First-principles data

According to HSE06, Y4AlSb5 (space group I4/m) has a calculated energy band gap of 0.0 eV.
According to WC, Ta$_2$WSiC$_4$ (space group P3m1, No. 156) has an average DOS within approximately ±0.2 eV of the Fermi level of 0.485 states/eV per atom.
According to PBEsol+DMFT, Ba$_4$NiAgO$_8$ (space group Cmmm, No. 65) has a largest long-lived d-shell local moment in the paramagnetic state of 0.106 μB, a max. instantaneous d moment of 1.208 μB and a m*/m$_{band}$ of 1.126.
According to optB88-vdW, Ir$_2$PtNi (space group I$\bar{4}$m2, No. 119) has an avg. Fermi velocity v$_F$ of 3.362 10⁵ m/s.